{"compound": "Co2RuFeZr2Sc2", "space_group": "I4mm", "method": "AM05", "density of electronic states g(E) within roughly 0.4 eV on either side of the Fermi level [states/eV per atom]": 0.534, "ScZrRuCo–ScZrFeCo mixing energy (P4mm endmembers as reference) [meV atom⁻¹]": 5.983}
{"compound": "B2 AlY", "method": "r2SCAN+SOC", "mean atomic volume [Å³/atom]": 23.4}
{"compound": "SnSrF6", "space_group": "R-3", "method": "DFT-PBEsol", "electron band mass [m0]": 0.59}
{"compound": "ZnBeSTe", "space_group": "R3m", "system": "+0.8% axial strain in the [0001] direction", "method": "PET-OMAD-S (machine-learned potential)", "mean atomic volume [Å³/atom]": 21.0}
{"compound": "SnAl2Ni3", "space_group": "P-3m1", "method": "MACE-MPA-0 (machine-learned potential)", "compression modulus [GPa]": 145}
{"compound": "Ta3C2P", "space_group": "P6_3/mmc", "method": "N12", "ΔEf [eV per atom]": -0.82}
{"compound": "TlCs2Cl3", "space_group": "Immm", "method": "DFT (r2SCAN)", "remark": "doubtful", "mh* (harmonic average over directions) [m0]": 1.477}
{"compound": "TiHfS2Se2", "space_group": "C2/m", "method": "DFT (LDA)", "density of electronic states g(E) within roughly 0.2 eV on either side of the Fermi level [states/eV per atom]": 0.141}
{"compound": "WPbRaO6", "space_group": "P312", "method": "DFT-PBEsol", "shear modulus (VRH average) [GPa]": 26.43, "aggregate Young's modulus Y (VRH) [GPa]": 70.94, "elastic stiffness constant C11 [GPa]": 159.5, "elastic stiffness constant C12 [GPa]": 98.08, "elastic stiffness constant C13 [GPa]": 42.33}
{"compound": "BeNa2GeSe3S", "space_group": "P1", "system": "under biaxial strain of +1.5% in the (001) plane", "method": "DFT (r2SCAN)", "mass density [g cm⁻³]": 3.464, "mean NN distance [Å]": 2.359, "minimum distance from Na to its nearest neighbors [Å]": 2.800, "ε⊥ (normal to the (001) plane) [%]": -0.669}
{"compound": "ScAt3", "space_group": "Cmcm", "method": "PET-MAD-S 1.6+D3(BJ) (machine-learned potential)", "remark": "doubtful: it relaxed to a cell whose proportions differ from the given one's by over 8%", "ΔEf [eV per atom]": -1.21}
{"compound": "Al2B4N3P3", "space_group": "C222", "system": "+1.5% axial strain in the [100] direction", "method": "DFT (r2SCAN)", "lowest zone-center optical phonon frequency (negative if imaginary) [cm⁻¹]": 184.0, "mean κ_lat (T = 300 K) [W/m·K]": 28.70, "isotropic average of the lattice thermal conductivity tensor at 300 K in the absence of isotopic disorder [W/m·K]": 28.95}